First-principles data

Crystal & Symmetry & System & Functional & Remark & Result \\
\hline
orthorhombic TaMn & Cmmm, orthorhombic & - & PBE & - & volume 14.7 Å³ per atom \\
calcite-type SrCO3 & - & uniaxially strained by +3% along [1-100], zero transverse strain & PBEsol & - & calculated electronic band gap 4.56 eV \\
hexagonal Cd2Bi & P6_3/mmc, hexagonal & - & PBE & - & near-Fermi-level density of states (DOS, window half-width ≈ 0.2 eV) 0.502 states/eV per atom; energy relative to the P6/mmm phase -9.41 meV per atom \\
rhombohedral ordered Cd0.5Zn0.5Se & R-3m, rhombohedral & - & PBEsol & - & lowest optical phonon frequency at Γ (imaginary shown as negative) -50.05 cm^-1 \\
rhombohedral ordered Mg0.5Hg0.5S & R3m, rhombohedral & - & PBEsol & without LO-TO splitting & highest-frequency Γ mode without LO–TO splitting 328 cm^-1 \\
trigonal NaAgF2 & P3m1, trigonal & - & PBE & - & conduction-band effective mass 0.62 mₑ \\
orthorhombic Eu3AlP3 & Cmce, orthorhombic & - & PBE+U & - & volume 26.1 Å³ per atom \\
tetragonal YbTiWO6 & P4mm, tetragonal & constrained to the YbSnWO6 lattice & PBEsol & - & mean distance to the closest neighbouring atom 1.944 Å; average Ti-site bond length (5 nearest neighbors) 1.950 Å \\
orthorhombic Bi2Al4O9 & Pbam, orthorhombic & - & PBE & - & reciprocal of the direction-averaged inverse hole effective mass 2.169 mₑ \\
trigonal ordered Mg0.25Zn0.75O & P3m1, trigonal & +1% biaxial strain parallel to (0001) & PBE & - & strain perpendicular to the (0001) plane -0.980 % \\
Y3GaN4 & R-3m & - & SevenNet-0 (machine-learned potential) & - & K_0 156 GPa \\
BaSnHf2O6 & Pmm2 & - & LDA & - & formation energy per atom -3.41 eV per atom \\
monoclinic Sn4S5Se2Te & Cm, monoclinic & - & LDA & - & calculated electronic band gap 0.00 eV \\
rhombohedral Zn2SnSiO6 & R3, rhombohedral & (0001) plane strained biaxially by +2.4%, remaining dimensions unchanged & r2SCAN & - & conduction-band effective mass 0.26 mₑ \\
orthorhombic ordered Hf0.25Zr0.75O2 & Pmm2, orthorhombic & +0.8% biaxial strain parallel to (100) & PBE & without LO-TO splitting & highest-frequency Γ mode without LO–TO splitting 672 cm^-1 \\
tetragonal YZn4Al8 & I4/mmm, tetragonal & - & PBE & - & formation energy per atom -0.09 eV per atom \\